Calculated properties

## wurtzite AlN with 8.33% La on the cation sublattice, the La atoms occupying only every other basal plane, no applied stress or strain, modeled with an Al44La4N48 cell
HSE06 results
remark: the same calculation in r2SCAN+rVV10 missed its lab check
optical dielectric constant normal to the c-axis: 4.55
optical dielectric constant along the c-axis: 4.63

## wurtzite AlN with Ga on 16.7% of the cation sites and Lu on 16.7% of the cation sites, stress-free, one quasi-random Al32Ga8Lu8N48 cell
HSE06 results
remark: the same calculation in r2SCAN+rVV10 missed its lab check
optical dielectric constant normal to the c-axis: 4.65
optical dielectric constant along the c-axis: 4.80

## hexagonal wurtzite GaN having Zn on 6.25% of its cation sites and compensating vacancies on 2.08% of its N sites, 0 GPa, Ga45Zn3N47 quasirandom supercell, single configuration
HSE06 results
remark: the same calculation in r2SCAN+rVV10 missed its lab check
optical dielectric constant normal to the c-axis: 5.17
optical dielectric constant along the c-axis: 5.32

## wurtzite AlN with Zn on 8.33% of the cation sites and Hf on 8.33% of the cation sites, (0001) film at -1% biaxial strain, one quasi-random Al40Zn4Hf4N48 cell
r²SCAN+rVV10 results
remark: this method missed its lab check
optical dielectric constant normal to the c-axis: 4.60
optical dielectric constant along the c-axis: 4.89

## w-GaN:In with In at 33.3% of cation sites, (0001)-oriented film at +3% biaxial strain, single Ga32In16N48 special quasirandom structure
r²SCAN results
remark: the same calculation in r2SCAN+rVV10 missed its lab check
optical dielectric constant normal to the c-axis: 6.51
optical dielectric constant along the c-axis: 6.51

## wurtzite Al0.67Sc0.33N:Ti with 12.5% cation-site substitution and 4.17% of cation sites vacant for charge compensation, 0 GPa, Al24Sc16Ti6N48 quasirandom supercell, single configuration
r²SCAN+rVV10 results
remark: this method missed its lab check
optical dielectric constant normal to the c-axis: 5.55
optical dielectric constant along the c-axis: 5.99

## Mg and Si co-doped wurtzite GaN (8.33% and 8.33% of cation sites, respectively), (0001)-oriented film at 0% biaxial strain, single Ga40Mg4Si4N48 special quasirandom structure
PBEsol results
remark: the same calculation in r2SCAN+rVV10 missed its lab check
optical dielectric constant normal to the c-axis: 5.66
optical dielectric constant along the c-axis: 5.86

## w-ZnO:Ca with Ca at 8.33% of cation sites, (0001)-oriented film at +3% biaxial strain, single Zn44Ca4O48 special quasirandom structure
LDA results
remark: the same calculation in r2SCAN+rVV10 missed its lab check
optical dielectric constant normal to the c-axis: 4.80
optical dielectric constant along the c-axis: 4.78

## Zn and Ti co-doped wurtzite AlN (16.7% and 16.7% of cation sites, respectively), 0 GPa, Al32Zn8Ti8N48 quasirandom supercell, single configuration
r²SCAN results
remark: the same calculation in r2SCAN+rVV10 missed its lab check
optical dielectric constant normal to the c-axis: 5.26
optical dielectric constant along the c-axis: 5.56

## Zn and Si co-doped wurtzite AlN (16.7% and 16.7% of cation sites, respectively), (0001)-oriented film at -1% biaxial strain, single Al32Zn8Si8N48 special quasirandom structure
r²SCAN+rVV10 results
remark: this method missed its lab check
optical dielectric constant normal to the c-axis: 4.44
optical dielectric constant along the c-axis: 4.66

## wz-AlN:In (25 at.% of cations) with In in unbroken [0001] columns, no applied stress or strain, modeled with an Al36In12N48 cell
r²SCAN results
remark: the same calculation in r2SCAN+rVV10 missed its lab check
optical dielectric constant normal to the c-axis: 4.79
optical dielectric constant along the c-axis: 4.98

## w-AlN:Y with Y at 50% of cation sites, 0 GPa, Al24Y24N48 quasirandom supercell, single configuration
LDA results
remark: the same calculation in r2SCAN+rVV10 missed its lab check
optical dielectric constant normal to the c-axis: 6.02
optical dielectric constant along the c-axis: 6.15

## Sr and Ti co-doped wurtzite AlN (12.5% and 12.5% of cation sites, respectively), 0 GPa, Al36Sr6Ti6N48 quasirandom supercell, single configuration
r²SCAN results
remark: the same calculation in r2SCAN+rVV10 missed its lab check
optical dielectric constant normal to the c-axis: 5.09
optical dielectric constant along the c-axis: 5.29

## hexagonal wurtzite Al0.75Sc0.25N having Mg on 12.5% of its cation sites and compensating vacancies on 4.17% of its N sites, 0 GPa, Al30Sc12Mg6N46 quasirandom supercell, single configuration
HSE06 results
remark: the same calculation in r2SCAN+rVV10 missed its lab check
optical dielectric constant normal to the c-axis: 4.65
optical dielectric constant along the c-axis: 4.87

## Mg and Ge co-doped wurtzite AlN (8.33% and 8.33% of cation sites, respectively), 0 GPa, Al40Mg4Ge4N48 quasirandom supercell, single configuration
r²SCAN+rVV10 results
remark: this method missed its lab check
optical dielectric constant normal to the c-axis: 4.32
optical dielectric constant along the c-axis: 4.52

## Zn and Sn co-doped wurtzite GaN (8.33% and 8.33% of cation sites, respectively), 0 GPa, Ga40Zn4Sn4N48 quasirandom supercell, single configuration
r²SCAN results
remark: the same calculation in r2SCAN+rVV10 missed its lab check
optical dielectric constant normal to the c-axis: 5.72
optical dielectric constant along the c-axis: 5.96